First-principles data

Ti2HfO5 (Cm) ((001) biaxial strain, ε∥ = +2.4%, ε⊥ = 0) was studied in MACE-MPA-0 (machine-learned potential), where its E_strained − E_unstrained equals 10.29 meV atom⁻¹ and its mean in-plane stress σ∥ (positive = tensile) equals 5.217 GPa. Within rigid-ion Morse (force field), Ti2GeO6 (C222) (ε_[100] = +2.4%, uniaxial) is found to have an E_strained − E_unstrained of 2.225 meV atom⁻¹ and a uniaxial stress (tension positive) of 1.631 GPa. Within PET-OMat-S (machine-learned potential), LiLa4AuO8 (Cmmm) (+1.5% uniaxial strain along [001]) is found to have an E_strained − E_unstrained of 2.345 meV atom⁻¹ and a uniaxial stress (tension positive) of 3.354 GPa. Within Stillinger-Weber (force field), CdHgS2 (P3m1) (-3.6% biaxial strain in the (10-10) plane, other dimensions held) is found to have an E_strained − E_unstrained of 32.67 meV atom⁻¹ and a mean in-plane stress σ∥ (positive = tensile) of -6.202 GPa.